Calculated properties

optB86b-vdW run on a 6-layer stack of BN in Ab Ca Ab Ca Ab Bc stacking, sites lettered from the bottom, anions in capitals (remark: not checked against measurements) finished: a (fixed at the monolayer value) = 2.510 angstrom, electrostatic potential offset between vacuum plateaus (top minus bottom) = 145.7 mV, out-of-plane 2D polarisation (positive upwards) = 1.29 pC/m
PBEsol run on monolayer CuInP2Se6 in the CuInP2S6 structure, -1% in-plane biaxial strain, relaxation started from the polar phase, upward polarization (remark: not checked against measurements) finished: in-plane lattice parameter a = 6.303 angstrom, thickness from atomic positions (z_max − z_min) = 3.50 angstrom, out-of-plane 2D polarisation (positive upwards) = 2.83 pC/m, electrostatic potential step ΔV (upper minus lower vacuum) = 0.319 V, average in-plane 2D stress σ_2D, tensile positive = -0.92 N/m
r²SCAN+rVV10 run on a bilayer of BiTeI (Te-Bi-I from the bottom) on BiTeI (I-Bi-Te from the bottom) sliding from AcB CaB to AcB AbC stacking, sites lettered from the bottom, anions in capitals (remark: not checked against measurements) finished: a (fixed at the monolayer value) = 4.352 angstrom, magnitude of the vacuum-level difference across a freestanding BiTeI layer on this lattice = 0.380 V, change in the electrostatic potential offset (upper vacuum plateau minus lower) = 75.2 mV, 2D switchable OOP polarization (half the absolute change in dipole moment per area) = 0.333 pC/m, interlayer binding energy per unit area = 15.42 meV/Å^2, barrier to relative in-plane translation of the layers = 25.47 meV per unit cell
rev-vdW-DF2 run on CdI2-type ZnI2 antiparallel bilayer on the sliding pathway from AbC AcB to AbC BaC, stacking notation starts at the bottom, capitals mark anions (remark: not checked against measurements) finished: a (fixed at the monolayer value) = 4.040 angstrom, change in the electrostatic potential offset (upper vacuum plateau minus lower) = -17.5 mV, 2D switchable OOP polarization (half the absolute change in dipole moment per area) = 0.078 pC/m, C11 (2D, monolayer) = 34.8 N/m, C12 (2D, monolayer) = 14.6 N/m
r²SCAN+rVV10 run on parallel bilayer GaS (lower)/MgCl2 (upper) under interlayer sliding (initial stacking AbbA BcA, final stacking AbbA CaB), stacking notation starts at the bottom, capitals mark anions, common in-plane lattice imposed on the layers (remark: not checked against measurements) finished: in-plane lattice parameter a = 3.588 angstrom, biaxial lattice strain on GaS = 0.32 %, biaxial lattice strain on MgCl2 = -0.69 %, change in the electrostatic potential offset (upper vacuum plateau minus lower) = -7.7 mV, 2D switchable OOP polarization (half the absolute change in dipole moment per area) = 0.034 pC/m, interlayer binding energy (in AbbA BcA stacking) = 12.76 meV/Å²
LDA run on 0°-aligned GaSe bilayer with one layer shifting laterally from AbbA BccB to AbbA CaaC registry, -2% equibiaxial strain, bottom-up stacking notation, uppercase anions (remark: not checked against measurements) finished: in-plane lattice constant held at that of the equally strained single layer = 3.632 angstrom, change in the electrostatic potential offset (upper vacuum plateau minus lower) = 58.0 mV, 2D switchable OOP polarization (half the absolute change in dipole moment per area) = 0.257 pC/m, barrier to relative in-plane translation of the layers = 12.55 meV per unit cell, interlayer slip barrier per unit interface area = 1.099 meV/Å^2, peak shear stress between the layers = 268 MPa
LDA run on bilayer of α-In2Se3-type In2Te3 (fourfold side down) on α-In2Se3-type In2Te3 (fourfold side up) sliding from AcBbA BaAcB to AcBbA CbBaC stacking, stacking notation starts at the bottom, capitals mark anions (remark: not checked against measurements) finished: a (fixed at the monolayer value) = 4.264 angstrom, peak interlayer shear stress (out of AcBbA CbBaC stacking) = 510 MPa
r²SCAN+rVV10 run on a bilayer of GaSe-type GaInS2 (S-Ga-In-S from the bottom) sliding from AbbA BaaB to AbbA CbbC stacking, sites lettered from the bottom, anions in capitals finished: a (fixed at the monolayer value) = 3.709 angstrom
LDA run on a bilayer of GaSe-type GaInSe2 (Se-Ga-In-Se from the bottom) on GaSe-type GaInSe2 (Se-In-Ga-Se from the bottom) sliding from AbbA BccB to AbbA CaaC stacking, sites lettered from the bottom, anions in capitals (remark: not checked against measurements) finished: a (fixed at the monolayer value) = 3.823 angstrom, change in the electrostatic potential offset (upper vacuum plateau minus lower) = 60.2 mV, 2D switchable OOP polarization (half the absolute change in dipole moment per area) = 0.267 pC/m, barrier to relative in-plane translation of the layers = 19.51 meV per unit cell, interlayer slip barrier per unit interface area = 1.541 meV/Å^2, peak shear stress between the layers = 359 MPa
r²SCAN+rVV10 run on a parallel bilayer of MgCl2 on PtSe2 sliding from AbC AbC to AbC BcA stacking, sites lettered from the bottom, anions in capitals, strained to a common lattice (remark: not checked against measurements) finished: in-plane lattice parameter a = 3.661 angstrom, biaxial lattice strain on PtSe2 = -0.70 %, biaxial lattice strain on MgCl2 = 1.35 %, change in the electrostatic potential offset (upper vacuum plateau minus lower) = -60.9 mV, 2D switchable OOP polarization (half the absolute change in dipole moment per area) = 0.270 pC/m, interlayer binding energy (in AbC BcA stacking) = 13.16 meV/Å²
r²SCAN+rVV10 run on stack of 6 MoS2 monolayers in AbA/BcB/AbA/BcB/CaC/AbA order from the bottom, stacking notation starts at the bottom, capitals mark anions finished: a (fixed at the monolayer value) = 3.171 angstrom, electrostatic potential offset between vacuum plateaus (top minus bottom) = -167.1 mV, out-of-plane 2D polarisation (positive upwards) = -1.48 pC/m
rev-vdW-DF2 run on bilayer of GaSe-type Ga2SSe (S-Ga-Ga-Se from the bottom) on GaS sliding from AbbA BccB to AbbA CaaC stacking, stacking notation starts at the bottom, capitals mark anions, common in-plane lattice imposed on the layers (remark: not checked against measurements) finished: in-plane lattice parameter a = 3.645 angstrom, change in the electrostatic potential offset (upper vacuum plateau minus lower) = 27.2 mV, 2D switchable OOP polarization (half the absolute change in dipole moment per area) = 0.121 pC/m